| Compound | Space group | System | Method | Remark | Result |
|---|---|---|---|---|---|
| NiSrGe | Pnma | r2SCAN-optimized geometry with lattice parameters b < a < c | r2SCAN+SOC | - | Sharvin conductance per unit area through the (111) plane 0.299 ×10¹⁵ S/m² |
| CrB-type AlZr | Cmcm | DFT-r2SCAN optimised structure, a_0 < c_0 < b_0 | r2SCAN+SOC | - | Sharvin conductance per unit area through the (001) plane 0.410 ×10¹⁵ S/m²; Sharvin conductance per unit area through the (100) plane 0.815 ×10¹⁵ S/m²; Sharvin conductance per unit area through the (010) plane 0.401 ×10¹⁵ S/m²; Sharvin conductance per unit area through the (110) plane 0.790 ×10¹⁵ S/m²; Sharvin conductance per unit area through the (101) plane 0.713 ×10¹⁵ S/m²; Sharvin conductance per unit area through the (011) plane 0.410 ×10¹⁵ S/m² |
| Rh3La4 | I-43d | structure optimized with r2SCAN | hybrid DFT (HSE06) | - | Sharvin conductance per unit area through the (001) plane 0.293 ×10¹⁵ S/m²; Sharvin conductance per unit area through the (110) plane 0.295 ×10¹⁵ S/m²; Sharvin conductance per unit area through the (111) plane 0.287 ×10¹⁵ S/m² |
| AuCd-type IrMo | - | r2SCAN-optimized geometry with lattice parameters b < a < c | LAK | - | Sharvin conductance per unit area through the (111) plane 1.12 ×10¹⁵ S/m² |
| AlWB | Cmcm | - | RPBE | not checked against measurements | Sharvin conductance per unit area through the (001) plane 0.319 ×10¹⁵ S/m²; Sharvin conductance per unit area through the (100) plane 0.442 ×10¹⁵ S/m²; Sharvin conductance per unit area through the (010) plane 0.197 ×10¹⁵ S/m²; Sharvin conductance per unit area through the (110) plane 0.433 ×10¹⁵ S/m²; Sharvin conductance per unit area through the (101) plane 0.382 ×10¹⁵ S/m²; Sharvin conductance per unit area through the (011) plane 0.314 ×10¹⁵ S/m² |
| V3Ga2N | P4132 | r2SCAN structure | DFT (r2SCAN) | a lower, magnetic state may exist | Sharvin conductance per unit area through the (001) plane 0.171 ×10¹⁵ S/m²; Sharvin conductance per unit area through the (110) plane 0.175 ×10¹⁵ S/m²; Sharvin conductance per unit area through the (111) plane 0.176 ×10¹⁵ S/m² |
| Rh5Ti3 | Pbam | relaxed using the r2SCAN functional, c the shortest axis and b the longest | DFT (r2SCAN) | - | Sharvin conductance per unit area through the (111) plane 0.391 ×10¹⁵ S/m² |
| InSr | Fdd2 | relaxed using the r2SCAN functional, c the shortest axis and b the longest | DFT (r2SCAN) | its Fermi surface is small, so slight doping could change this greatly | Sharvin conductance per unit area through the (111) plane 0.0479 ×10¹⁵ S/m² |
| L12 InMg3 | - | - | TASK | not checked against measurements | Sharvin conductance per unit area through the (001) plane 0.660 ×10¹⁵ S/m²; Sharvin conductance per unit area through the (110) plane 0.672 ×10¹⁵ S/m²; Sharvin conductance per unit area through the (111) plane 0.669 ×10¹⁵ S/m²; orientation-averaged ballistic conductance per unit area 0.670 ×10¹⁵ S/m² |
| Sc4BCl6 | Pbam | relaxed using the r2SCAN functional, c the shortest axis and b the longest | DFT (r2SCAN) | - | Sharvin conductance per unit area through the (001) plane 0.250 ×10¹⁵ S/m²; Sharvin conductance per unit area through the (100) plane 0.0392 ×10¹⁵ S/m²; Sharvin conductance per unit area through the (010) plane 0.0422 ×10¹⁵ S/m²; Sharvin conductance per unit area through the (110) plane 0.0451 ×10¹⁵ S/m²; Sharvin conductance per unit area through the (101) plane 0.240 ×10¹⁵ S/m²; Sharvin conductance per unit area through the (011) plane 0.241 ×10¹⁵ S/m² |
| L12 Zn3Nb | Pm-3m | - | RPBE | not checked against measurements | Sharvin conductance per unit area through the (001) plane 0.477 ×10¹⁵ S/m²; Sharvin conductance per unit area through the (110) plane 0.492 ×10¹⁵ S/m²; Sharvin conductance per unit area through the (111) plane 0.469 ×10¹⁵ S/m²; orientation-averaged ballistic conductance per unit area 0.487 ×10¹⁵ S/m² |
| Hf2S | P63/mmc | r2SCAN structure | DFT (r2SCAN) | - | Sharvin conductance per unit area through the (0001) plane 0.257 ×10¹⁵ S/m²; Sharvin conductance per unit area through the (10-10) plane 0.302 ×10¹⁵ S/m²; Sharvin conductance per unit area through the (11-20) plane 0.305 ×10¹⁵ S/m²; Sharvin conductance per unit area through the (10-11) plane 0.304 ×10¹⁵ S/m² |
| Al3Ni | Pnma | r2SCAN structure, axes c < a < b | hybrid DFT (HSE06) | - | Sharvin conductance per unit area through the (111) plane 0.491 ×10¹⁵ S/m² |
| Cu5Cs2Se4 | Cmcm | DFT-r2SCAN optimised structure, a_0 < c_0 < b_0 | DFT (r2SCAN) | - | Sharvin conductance per unit area through the (111) plane 0.256 ×10¹⁵ S/m² |
| LiCaSi2 | Pnma | r2SCAN structure, axes b < a < c | LAK | - | Sharvin conductance per unit area through the (111) plane 0.344 ×10¹⁵ S/m² |
| MoNiP2 | P63/mmc | r2SCAN structure | hybrid DFT (HSE06) | - | Sharvin conductance per unit area through the (0001) plane 0.314 ×10¹⁵ S/m²; Sharvin conductance per unit area through the (10-10) plane 0.297 ×10¹⁵ S/m²; Sharvin conductance per unit area through the (11-20) plane 0.292 ×10¹⁵ S/m²; Sharvin conductance per unit area through the (10-11) plane 0.303 ×10¹⁵ S/m² |